Simulation summary

With PBE+D3(BJ), we obtain for trigonal Nb2O3Se in P3m1 (ε_biaxial = -3%, strain plane (0001) in the ordered-cell basis) a unit-cell parameter a of 2.973 Å and a lattice parameter c of 10.59 Å. Calculations on the (11-20) surface of trigonal HgCd2SeTe2 in P3m1 (film thickness 9.0 Å) with PBEsol yield an electron affinity of 4.21 eV. With HSE06, we obtain for monoclinic Ti2ZrHfO8 in P2 a computed energy band gap of 4.30 eV. Calculations on NbTiO4 in P4/mmm with PBEsol yield a maximum site-projected spin moment of 0.376 μ_B. Calculations on cubic BiRb2K in F-43m with PBE yield a volume of 45.3 Å³ per atom. Experimentally, bulk SiC (3C, F-43m) has a smallest direct gap of 6.0 eV (298 K). Calculations on the (10-10) surface of 4H-SiC (H-capped slab of thickness 10.7 Å) with HSE06 yield a computed Eg^dir of 3.563 eV. Calculations on the (100) surface of orthorhombic NiGe in Pnma (8.0 Å film) with PBEsol yield a DOS within ~0.2 eV of EF of 0.544 states/eV per atom. With r2SCAN, we obtain for tetragonal In2AgKSe4 in I-4 (remark: doubtful: it includes the strain energy of another functional's geometry) a ΔHf of -0.74 eV atom⁻¹. With PBE+D3(BJ), we obtain for neutral V_Al (site 1 of 2) in rhombohedral Al2GaInO6 in R3 (supercell size: 40 atoms, reference: pure elements) (remark: doubtful: it includes the strain energy of another functional's geometry) a defect formation enthalpy ΔHf of 12.12 eV. Calculations on the (001) surface of ullmannite NiSbS (film thickness 5.9 Å) with PET-OMat-S (machine-learned potential) yield a surface energy σ of 0.41 J m⁻². Calculations on the (100) surface of monoclinic ordered GaAs0.6Sb0.4 in C2 (film thickness 14.1 Å) with PBE yield an average nearest-neighbor distance ⟨dNN⟩ of 2.552 Å, an extent of the slab's atomic coordinates along the surface normal of 13.35 Å and a smallest interatomic separation of 2.474 Å. Measurements on AlAs (F-43m) find an electron affinity of 3.56 eV. With RPBE, we obtain for the (11-20) surface of WZ AlAs (film thickness 6.0 Å) an electron affinity of 4.22 eV. Calculations on the (010) surface of fergusonite NbYO4 in C2/c (film thickness 16.4 Å) with r2SCAN yield a surface energy σ of 1.30 J m⁻². With r2SCAN, we obtain for the (001) surface of monoclinic CrF2 in P21/c (film thickness 7.1 Å) a work function of 4.25 eV. Calculations on the (001) surface of KNiS2 in C2/c (5.1 Å film) with AM05 yield a surface energy σ of 0.50 J m⁻². With PBEsol, we obtain for the (11-20) surface of CdHgSeTe in P3m1 (6.6 Å film) an electron affinity of 3.77 eV.